First-principles data

r2SCAN on HSE06 geometries run on hexagonal BN, nitrogen-on-boron antisite defect (N_B), at the measured lattice, charge +1, spin 1/2, about D3h symmetry, nucleus: B with 3 N at 1.44 to 1.45 Å, 4.41 Å from the atom with the most spin, mean of 6 alike finished: boron-11 quadrupole coupling constant (QCC) = 3.74 MHz, Voronoi spin population of the atom = 0.001 electrons